{"formula": "brookite (TiO₂)", "case": "(010) surface, 13.8 Å thin film", "xc": "PBEsol", "VBM depth below vacuum [eV]": 7.8, "experimental value": "TiO2 (phase not stated): ionisation energy 7.3 eV"}
{"formula": "Sc₂TiSnN", "sg": "P4/mmm, no. 123", "case": "O_N, 1 out of 6", "xc": "HSE06", "substitution energy [eV]": -1.5}
{"formula": "BaTeS₃", "sg": "Pnma, no. 62", "case": "Pb_Ba, 1 out of 8", "xc": "HSE06", "substitution energy [eV]": 4.3}
{"formula": "Au₂Ga₂Sn (0001) surface", "sg": "P6₃/mmc, no. 194", "case": "12.8 Å thin film", "xc": "HISS", "electron work function [eV]": 4.2}